First-principles data

Task: estimate the HSE06 on r²SCAN geometries result for an O atom (bonded to 2 In, 1 Ga and 1 Zn; 3.01 Å from the defect) at interstitial H (charge +1; as a hydroxyl; nearest metals Zn at 2.5 Å, Ga at 2.5 Å, In at 2.6 Å, Zn at 2.6 Å and In at 2.9 Å) in glassy InGaZnO<sub>4</sub> (remark: such values missed their lab check; a learned potential made the glass; includes a lasting rearrangement of the glass).
Answer: C_Q(¹⁷O) -2.55 MHz